Computed values

[HSE06-D3(BJ) on r2SCAN+rVV10 geometries] a bilayer of α-In2Se3-type In2S3 (fourfold side down) on α-In2Se3-type In2S3 (fourfold side up) in AcBbA CbBaC stacking, sites lettered from the bottom, anions in capitals (remark: not checked against measurements; a layer's own planes slip at some shifts, so it may keep its form only by symmetry; sensitive to the layer spacing, which this method didn't relax): energy relative to AcBbA BaAcB stacking = -0.90 meV per unit cell
[r2SCAN+rVV10] a bilayer of α-In2Se3-type Ga2Se3 (fourfold side down) on α-In2Se3-type Ga2Se3 (fourfold side up) in AcBbA AcCbA stacking, sites lettered from the bottom, anions in capitals (remark: not checked against measurements): energy relative to AcBbA BaAcB stacking = 71.87 meV per unit cell, vertical distance between the nearest atomic planes of adjacent layers = 3.980 angstrom